La2PdCu5 [P21/m] by r²SCAN → bulk elastic modulus 88 GPa
Nb<sub>5</sub>Ta<sub>2</sub> [I4/mmm] by r2SCAN+rVV10 → bulk elastic modulus 187 GPa
Y2Ga3Ge [Pmm2] by r2SCAN+rVV10 → bulk elastic modulus 88 GPa
LuMgCuAs2 [P3m1] by r²SCAN → bulk elastic modulus 71 GPa
Hf6Fe5Ir [Cmmm] by r²SCAN → bulk elastic modulus 168 GPa
ReSbO<sub>6</sub> [R-3] by r²SCAN → bulk elastic modulus 71 GPa
CoGa7Si8O28 [P1] by r²SCAN → bulk elastic modulus 127 GPa
Al<sub>16</sub>Rh<sub>7</sub>Hf<sub>6</sub> [Fm-3m] by PBEsol → bulk elastic modulus 155 GPa
Mg3BN3 [P63/mmc] by PBEsol → bulk elastic modulus 104 GPa
FeBe12 [I4/mmm] by r²SCAN → bulk elastic modulus 120 GPa
Al<sub>3</sub>Zr<sub>4</sub>Ge [Pmm2] by r²SCAN → bulk elastic modulus 116 GPa
Pd4Au3 [R-3m] by r²SCAN → bulk elastic modulus 168 GPa
Ga<sub>5</sub>CoTi [P4/mmm] by r2SCAN+rVV10 → bulk elastic modulus 126 GPa
La4Zn2O [Fd-3m] by r2SCAN+rVV10 → bulk elastic modulus 59 GPa
Cu<sub>3</sub>SrAs<sub>2</sub> [C2/m] by r2SCAN+rVV10 → bulk elastic modulus 74 GPa
Ga<sub>9</sub>Zn<sub>2</sub>La<sub>3</sub> [Immm] by r²SCAN → bulk elastic modulus 73 GPa
MgTh<sub>8</sub>C<sub>5</sub> [C2/m] by r²SCAN → bulk elastic modulus 73 GPa
Al<sub>2</sub>PdTc [P4/mmm] by r²SCAN → bulk elastic modulus 193 GPa
ordered Ta<sub>2.5</sub>Nb<sub>0.5</sub>C<sub>2</sub> [C2/m] by r²SCAN → bulk elastic modulus 273 GPa
D019 GaTi<sub>3</sub> [P6<sub>3</sub>/mmc] by r2SCAN+rVV10 → bulk elastic modulus 128 GPa
V<sub>3</sub>BaO<sub>8</sub> [P2<sub>1</sub>/m] by r2SCAN+U+rVV10 → bulk elastic modulus 77 GPa
Pd16S7 [I-43m] by r²SCAN → bulk elastic modulus 144 GPa
Co<sub>3</sub>Ni<sub>5</sub>Li<sub>4</sub>O<sub>16</sub> [Cm] by r2SCAN+U → bulk elastic modulus 157 GPa
SnCu<sub>2</sub>Dy<sub>2</sub> [P4/mbm] by r²SCAN → bulk elastic modulus 83 GPa
Al<sub>35</sub>SbAs<sub>36</sub> [P-3m1] by r²SCAN → bulk elastic modulus 92 GPa
PbSr<sub>6</sub>O<sub>8</sub> [Fm-3m] by r²SCAN → bulk elastic modulus 88 GPa
Ga<sub>2</sub>Ba<sub>6</sub>O [P2<sub>1</sub>/c] by r²SCAN → bulk elastic modulus 18 GPa
MnV<sub>3</sub>Ta<sub>2</sub> [R-3m] by PBEsol → bulk elastic modulus 231 GPa
Bi<sub>5</sub>SnPt<sub>3</sub> [P31m] by PBEsol → bulk elastic modulus 63 GPa
BiGa<sub>15</sub>Ir<sub>24</sub>La<sub>8</sub> [Cmm2] by r²SCAN → bulk elastic modulus 179 GPa
Cd<sub>4</sub>PdSr [Pmma] by r²SCAN → bulk elastic modulus 52 GPa
Ta<sub>3</sub>Y<sub>7</sub>O<sub>18</sub> [P-1] by r²SCAN → bulk elastic modulus 171 GPa